Calculated properties

Task: estimate the DFT (r2SCAN) result for a (010) film of TaWMo2 (about 9 Å thick (on the ordered crystal's own axes), with Ti for the outermost Mo).
Answer: work function φ 4.78 eV

Task: estimate the DFT-PBEsol result for HfPt7(100) surface [I4/mmm, No. 139] (9.9 Å film).
Answer: work function φ 5.25 eV

Task: estimate the DFT-PBEsol result for a (101)-oriented slab of Mg5Y (about 13 Å thick ({301} on the underlying tetragonal axes), with Ag for the outermost Mg).
Answer: work function φ 3.81 eV

Q: What does r²SCAN+D3(BJ)-ATM give for AgW(010) surface [Cmme, No. 67] (8.9 Å film)?
A: The work function φ is 4.64 eV.